DFT results

DFT (r2SCAN) predicts that Ba$_{5}$B$_{4}$O$_{10}$F$_{2}$ (No. 15) has a F 2p electron count per atom (filled states) of 5.8 and a barycentre of the filled part of the F 2p band referenced to the valence band edge E$_{v}$ of -3.16 eV.
r²SCAN+U+rVV10 gives K$_{3}$Cu$_{2}$PdBr$_{9}$ (potassium copper palladium bromide) (No. 164) a Br 4p electron count per atom (filled states) of 5.5 and a centroid of the occupied Br 4p PDOS (E$_{F}$ = 0) of -2.33 eV.
DFT (r2SCAN) predicts that YScCmSbO$_{7}$ (No. 74) has a per-atom curium 5f orbital population (occupied states) of 7.1, a centroid of the occupied Cm 5f PDOS (VBM set to zero) of -1.12 eV, a Sb 5s electron count per atom (filled states) of 0.7, a barycentre of the filled part of the Sb 5s band referenced to the valence band edge E$_{v}$ of -8.77 eV, a Sb 5p electron count per atom (filled states) of 1.1 and a barycentre of the filled part of the Sb 5p band referenced to the valence band edge E$_{v}$ of -5.51 eV.
DFT (r2SCAN) gives Ti$_{3}$V$_{2}$Si$_{3}$ (titanium vanadium silicide) (No. 193) a Ti 3d electron count per atom (filled states) of 3.0, a centroid of the occupied Ti 3d PDOS (E$_{F}$ = 0) of -1.80 eV, a V 3d electron count per atom (filled states) of 4.1, a centroid of the occupied V 3d PDOS (E$_{F}$ = 0) of -1.95 eV, a Si 3p electron count per atom (filled states) of 3.1 and a centroid of the occupied Si 3p PDOS (E$_{F}$ = 0) of -3.43 eV.
r²SCAN+rVV10 gives K3AuI (P21/m) a K 3p electron count per atom (filled states) of 6.0, a centroid of the occupied K 3p PDOS (E$_{F}$ = 0) of -16.25 eV, an Au 5d electron count per atom (filled states) of 9.9, a centroid of the occupied Au 5d PDOS (E$_{F}$ = 0) of -4.25 eV, an I 5p electron count per atom (filled states) of 5.7 and a centroid of the occupied I 5p PDOS (E$_{F}$ = 0) of -4.97 eV.
r²SCAN+rVV10 gives TaCrTe4 (No. 12) a Cr 3d electron count per atom (filled states) of 4.9, a centroid of the occupied Cr 3d PDOS (E$_{F}$ = 0) of -2.34 eV, a Ta 5d electron count per atom (filled states) of 3.9, a centroid of the occupied Ta 5d PDOS (E$_{F}$ = 0) of -3.09 eV, a Te 5s electron count per atom (filled states) of 1.8 and a centroid of the occupied Te 5s PDOS (E$_{F}$ = 0) of -11.41 eV.
r²SCAN+rVV10 predicts that La$_{3}$IrTe$_{2}$ (lanthanum iridium telluride) (No. 70) has a Te 5s electron count per atom (filled states) of 1.6, a centroid of the occupied Te 5s PDOS (E$_{F}$ = 0) of -11.63 eV, a Te 5p electron count per atom (filled states) of 4.5 and a centroid of the occupied Te 5p PDOS (E$_{F}$ = 0) of -3.30 eV.
DFT (r2SCAN) predicts that MoLaO$_{4}$Br (No. 7) has an O 2p electron count per atom (filled states) of 4.7, a barycentre of the filled part of the O 2p band referenced to the valence band edge E$_{v}$ of -3.39 eV, a Br 4p electron count per atom (filled states) of 5.4 and a barycentre of the filled part of the Br 4p band referenced to the valence band edge E$_{v}$ of -1.51 eV.
r²SCAN+rVV10 predicts that Y$_{2}$InP (yttrium indium phosphide) (No. 166) has an Y 4d electron count per atom (filled states) of 2.0, an In 5s electron count per atom (filled states) of 1.3, a centroid of the occupied In 5s PDOS (E$_{F}$ = 0) of -5.14 eV, an In 5p electron count per atom (filled states) of 2.2, a centroid of the occupied In 5p PDOS (E$_{F}$ = 0) of -1.34 eV and a P 3p electron count per atom (filled states) of 3.9.
r²SCAN+rVV10 gives C$_{12}$H$_{8}$CuI$_{2}$N$_{2}$O$_{4}$ (No. 14) a C 2p electron count per atom (filled states) of 2.5, a barycentre of the filled part of the C 2p band referenced to the valence band edge E$_{v}$ of -5.42 eV, an O 2p electron count per atom (filled states) of 4.7, a barycentre of the filled part of the O 2p band referenced to the valence band edge E$_{v}$ of -3.78 eV, an I 5p electron count per atom (filled states) of 5.0 and a barycentre of the filled part of the I 5p band referenced to the valence band edge E$_{v}$ of -1.70 eV.
r²SCAN+rVV10 gives K$_{2}$Zr$_{3}$Cl$_{9}$ (potassium zirconium chloride) (No. 12) a K 3p electron count per atom (filled states) of 6.0, a barycentre of the filled part of the K 3p band referenced to the valence band edge E$_{v}$ of -13.94 eV, a Zr 4d electron count per atom (filled states) of 2.7, a barycentre of the filled part of the Zr 4d band referenced to the valence band edge E$_{v}$ of -3.03 eV, a Cl 3p electron count per atom (filled states) of 5.5 and a barycentre of the filled part of the Cl 3p band referenced to the valence band edge E$_{v}$ of -4.44 eV.
DFT (r2SCAN) predicts that Ta$_{6}$VW intermetallic (No. 65) has a Ta 5d electron count per atom (filled states) of 4.1, a centroid of the occupied Ta 5d PDOS (E$_{F}$ = 0) of -1.84 eV, a V 3d electron count per atom (filled states) of 3.8, a centroid of the occupied V 3d PDOS (E$_{F}$ = 0) of -1.44 eV, a W 5d electron count per atom (filled states) of 5.0 and a centroid of the occupied W 5d PDOS (E$_{F}$ = 0) of -1.92 eV.
DFT (r2SCAN) gives NaEuAlH$_{6}$ (sodium europium aluminum hydride) (No. 216) a H 1s electron count per atom (filled states) of 1.2 and a barycentre of the filled part of the H 1s band referenced to the valence band edge E$_{v}$ of -5.01 eV.
DFT (r2SCAN) gives TiNb$_{14}$In intermetallic (No. 123) an In 5p electron count per atom (filled states) of 2.4 and a centroid of the occupied In 5p PDOS (E$_{F}$ = 0) of -2.69 eV.
DFT (r2SCAN) predicts that Sr$_{2}$MgAl intermetallic (No. 123) has an Al 3p electron count per atom (filled states) of 2.9 and a centroid of the occupied Al 3p PDOS (E$_{F}$ = 0) of -1.04 eV.
DFT (r2SCAN) gives TiNb4Sn (Cmmm) a Sn 5p electron count per atom (filled states) of 3.0 and a centroid of the occupied Sn 5p PDOS (E$_{F}$ = 0) of -3.21 eV.